Computed values

DD-PBE0 on HSE06 geometries run on monoclinic HfO2 (P21/c), N(i), charge 0, spin 1/2, about C1 symmetry, nucleus: Hf with 7 O at 2.07 to 2.30 Å and 1 N at 2.21 Å, 2.21 Å from the atom with the most spin (remark: the isotropic part lacks core polarization) finished: isotropic hyperfine coupling constant of ¹⁷⁷Hf = -11.7 MHz, axial part (A∥ − A_iso)/2 of the ¹⁷⁷Hf hyperfine tensor = 0.25 MHz